Q: What does LAK ΔSCF on r2SCAN geometries give for an O atom (neighbours Zn at 1.94 Å (which has 4 O), In at 2.03 Å (5 O), In at 2.08 Å (3 O); 3.32 Å from the defect) at interstitial H (charge -1; as H on metal; nearest metals In at 1.7 Å, Zn at 2.8 Å, Ga at 3.6 Å and Ga at 3.8 Å) in amorphous InGaZnO$_4$ with a low mass density of 4.75 g cm⁻³ (remark: not checked against measurements; a learned potential made the glass; usually not the lowest form at this charge; without the cell's charged background, about 0.2 eV higher per unit of positive charge)?
A: The O 1s core-level binding energy shift relative to the O average in the defect-free film is -0.59 eV.